DFT results

Formula, System, Functional, Remark, "Adsorption energy of the intact molecule, negative when bound [eV]"
amorphous HfO2 surface bearing 6.7 OH groups per nm², "(2,4-dimethylpentadienyl)(ethylcyclopentadienyl)ruthenium adsorbed, 1.19 nm² of surface per supercell", rev-vdW-DF2//r²SCAN+rVV10, not checked against measurements; one patch of a glass that a learned potential made, -1.15